Within hybrid DFT (HSE06), C2SbSnZr4 [No. 187] (P = 6 GPa) is found to have an electronic DOS in a window of about ±0.2 eV centered on the Fermi energy of 0.317 states/eV per atom.